DFT results

According to rev-vdW-DF2, Au1 In4 Sb5 [R3m, rhombohedral] has a density of states N(E) averaged over approximately E_F ± 0.2 eV of 0.458 states/eV per atom.